Simulation summary

[r²SCAN with HSE06 band edges] Au₃Cu on an InAs (110) substrate (remark: this method failed its lab check): electron barrier = -0.29 eV, hole barrier = 0.53 eV
[r²SCAN with HSE06 band edges] Pd₃Sn on a Ge (110) substrate (remark: this method failed its lab check): electron barrier = 0.51 eV, hole barrier = 0.14 eV
[r²SCAN+rVV10 with HSE06 band edges] Zr₃O (0001)/ScAlN₂ (100) [wurtzite (11-20)] stack (remark: this method failed a lab check: a barrier's change between two metals on one substrate): electron barrier = 1.63 eV, hole barrier = 2.57 eV
[r²SCAN+rVV10 with HSE06 band edges] LaPd₃ (100)/SrZn₂P₂ (0001) stack (remark: this method failed a lab check: a barrier's change between two metals on one substrate): electron barrier = 0.95 eV, hole barrier = 0.49 eV
[r²SCAN with HSE06 band edges] In on SiGe(001): electron barrier = 0.79 eV, hole barrier = 0.25 eV
[r²SCAN+rVV10 with HSE06 band edges] Dy (101̄0)/Ag₂SO₄ (111) stack (remark: this method failed a lab check: a barrier's change between two metals on one substrate; 4f levels left out): electron barrier = 0.67 eV, hole barrier = 2.49 eV
[r²SCAN with HSE06 band edges] Al on Ge(111): electron barrier = 0.55 eV, hole barrier = 0.10 eV; vs measured: Al on Ge: Schottky barrier for electrons 0.48 eV (300 K, n-type, highest reported value), Schottky barrier for holes 0.18 eV
[r²SCAN+rVV10 with HSE06 band edges] P42/mnm RuO2(100) on R-3m KTbS2(10-14) (remark: this method failed a lab check: a barrier's change between two metals on one substrate; 4f levels left out): electron barrier = 2.24 eV, hole barrier = 0.90 eV
[r²SCAN+rVV10 with HSE06 band edges] 1L MoSe₂ supported on Pt (110) (remark: this method failed a lab check: a barrier's change between two contacts, against spectra): electron barrier = 0.933 eV, hole barrier = 0.872 eV
[r²SCAN+rVV10 with HSE06 band edges] interface between Mo (110) and ZrO₂ (1̄11) (baddeleyite structure): electron barrier = 1.35 eV
[r²SCAN with HSE06 band edges] PtSb on an AlGaN₂ (0001̄) substrate (remark: this method failed its lab check): electron barrier = 2.95 eV, hole barrier = 1.24 eV
[r²SCAN with HSE06 band edges] ScAl3 on 3C-SiC(001) (remark: this method failed its lab check): electron barrier = 0.35 eV, hole barrier = 1.87 eV
[r²SCAN+rVV10 with HSE06 band edges] Bi₂Ir₂O₇ (100)/In₂O₃ (100) stack (remark: this method failed a lab check: a barrier's change between two metals on one substrate): electron barrier = -0.05 eV, hole barrier = 2.65 eV
[r²SCAN with HSE06 band edges] Bi on a GaN (0001̄) substrate (remark: this method failed its lab check): electron barrier = 1.82 eV, hole barrier = 1.33 eV
[r²SCAN with HSE06 band edges] PdCu₃ on a Ge (001) substrate (remark: this method failed its lab check): electron barrier = 0.59 eV, hole barrier = 0.07 eV
[r²SCAN+rVV10 with HSE06 band edges] FeRh (110)/CdSnAs₂ (110) stack (remark: this method failed a lab check: a barrier's change between two metals on one substrate): electron barrier = -0.42 eV, hole barrier = 0.62 eV